Simulation summary

Formula  Case  Method  Remark  Result
monoclinic hafnium oxide  In in an interstitial position (Inᵢ), in the lowest form on its migration path  hybrid DFT (HSE06)  a rival form or path lies close; not checked against measurements  Ω_rel for q = +3 with E_F at the valence-band maximum 14.8 Å3; Ω_rel for q = +3 with E_F at the conduction-band minimum 15.0 Å3
Co_2 on TiN(111) with the next N plane completely substituted by F  -  r2SCAN+rVV10  an idealized termination; this method missed its lab check; reactions weren't searched for, so a lower one may exist  energy difference E(surface bonds broken) − E(lowest intact form) -1.55 eV